Simulation summary

Crystal & Space group & Case & Method & Remark & Result \\
\hline
monoclinic F1 H4 Na5 & No. 12 & (100) surface plane, 9.7 Å film & r²SCAN+D3(BJ)-ATM & - & surface energy 0.9 J/m2 \\
VB & Pnma & neutral N interstitial, 32-atom cell & HSE06 hybrid DFT & - & density of states within about 0.4 eV of the Fermi level 0.247 states/eV per atom \\
Ga3AlAs2Sb2 & Pm & Pb substituting for Ga (site 3 of 3), 1 in 12 & r²SCAN+SOC & doubtful: it includes the strain energy of another functional's geometry & substitution energy 1.7 eV \\
ilmenite-type ZnSnO$_3$ & - & Sc replacing Sn, 25% Sc & DFT (PBEsol) & - & net spin moment of the cell 1 μB; largest spin moment on one atom 0.097 μB \\
monoclinic Hf1 Mg1 O6 Y2 & No. 14 & - & r²SCAN+D3(BJ) & - & energy of formation -3.7 eV/atom \\
VRuFePt & Pmmm & Au substituting for Pt, 1 in 8 & BEEF-vdW & doubtful & density of states within about 0.4 eV of the Fermi level 0.913 states/eV per atom; spin polarisation near the Fermi level -26.32 %; net spin moment of the cell 16.41 μB; largest spin moment on one atom 2.551 μB \\
tetragonal Ga2 S2 Te1 & No. 109 & Cu replacing Ga, 1 in 16 & DD-RSH-CAM & - & net spin moment of the cell 2 μB; largest spin moment on one atom 0.802 μB \\
hexagonal N2 O1 Sn1 Ti4 & No. 187 & neutral Ti vacancy defect (6-fold site), 32-atom cell, from the pure elements & HSE06 hybrid DFT & doubtful: it includes the strain energy of another functional's geometry & defect formation energy 1.3 eV \\
mu-Ta$_7$Ni$_6$ & - & (10$\bar{1}$1) surface plane, 8.3 Å film & r2SCAN meta-GGA & - & work function 4.4 eV \\
rhombohedral In2 S2 Se1 & No. 166 & - & r²SCAN+D4 & - & volume 24 Å³/atom \\
orthorhombic Co1 Si1 V1 & No. 62 & (001) surface plane, 10.1 Å film & BLYP & - & work function 3.7 eV \\
CoSb2-type IrN$_2$ & - & - & evGW0@r²SCAN & - & calculated widest gap near the Fermi level 0.932 eV; calculated gap between filled and empty levels 0.932 eV \\
orthorhombic Pd3 S1 & No. 63 & Cd replacing Pd (10-fold site), 1 in 24 & TM & - & density of states within about 0.4 eV of the Fermi level 0.531 states/eV per atom \\
tetragonal Cu1 In2 Nb1 & No. 123 & neutral In-on-Nb antisite defect, 32-atom cell, from the pure elements & PET-MAD-S 1.6 (machine-learned potential) & - & defect formation energy 2.0 eV \\
monoclinic Ir2 La4 Rh1 & No. 12 & - & HSE12s & - & calculated band gap 0.0 eV \\
orthorhombic In2 O3 Ti1 & No. 62 & (100) surface plane, 12.0 Å film & vdW-DF-cx & doubtful: it includes the strain energy of another functional's geometry & surface energy 0.5 J/m2 \\
orthorhombic Al3 Hf2 Zr2 & No. 65 & neutral C interstitial, 28-atom cell, from the pure elements & HSE06 hybrid DFT & doubtful: it includes the strain energy of another functional's geometry & defect formation energy 1.4 eV \\
monoclinic ordered Sn$_{0.3125}$Ge$_{0.6875}$ & No. 6 & - & HSE06 hybrid DFT & - & calculated gap between filled and empty levels 0.072 eV \\
rhombohedral Fe6 Ti7 & No. 166 & - & EAM (force field) & - & bulk modulus 148 GPa \\
cubic BAs & F-43m & Fe substituting for B, 1 in 27 & r²SCAN+rVV10 & - & net spin moment of the cell 1 μB; largest spin moment on one atom 1.316 μB \\
Au1 Sn1 & - & (110)-oriented film, about 15 Å thick & DFT (PBEsol) & - & lattice constant a 3.408 Å; lattice constant b 4.987 Å; mean distance to the nearest neighbour 2.949 Å; height between the outermost atoms 12.39 Å \\
rhombohedral Pt2 Sn3 & No. 167 & (11$\bar{2}$0) surface plane, 10.2 Å film & r2SCAN meta-GGA & - & density of states within about 0.2 eV of the Fermi level 0.460 states/eV per atom \\
InSbSe3 & - & neutral Sb-on-In antisite in a sheet, 35-atom cell & DFT-LDA & doubtful & ionization energy 5.5 eV \\
Mn6Co6WGe5 & P-62m & far pair & BEEF-vdW & doubtful: the cell, or its vacuum, may be too small for this result & net spin moment of the cell 30.67 μB \\
orthorhombic Mn2 Si2 Sr1 & No. 69 & - & PBEsol+DMFT & - & largest lasting moment of a d shell in the paramagnet 3.295 μB; largest instantaneous moment of a d shell 3.495 μB \\
MgCdSSe & Pm & (010) surface, 10.4 Å film & mBEEF & - & electron affinity 3.7 eV \\
monoclinic Ag1 Au6 In2 Sb1 & No. 8 & - & r2SCAN meta-GGA & - & lattice constant a 13.94 Å; lattice constant b 4.523 Å; lattice constant c 8.061 Å \\
BaRhAg2In4 & R-3m & - & DFT (PBEsol) & without LO-TO splitting & top optical phonon 149 cm-1 \\
Ge1 Sc1 Te3 & - & I replacing Te (next to 3 Ge and 3 Sc) in a sheet, 1 in 12 & DFT (PBEsol) & - & work function 5.3 eV \\
tetragonal Ge3 Hf1 La2 Rh4 & No. 115 & - & HSEsol & - & density of states within about 0.4 eV of the Fermi level 0.406 states/eV per atom \\
triclinic Ag2 Au8 Cr1 & No. 2 & (100) surface plane, 9.8 Å film & HSE06 hybrid DFT & not the ground state & net moment 0.4 μB/atom \\
tetragonal In1 Pd2 Sn1 Sr1 & No. 129 & - & SevenNet-l3i5 (machine-learned potential) & without LO-TO splitting & top optical phonon 153 cm-1 \\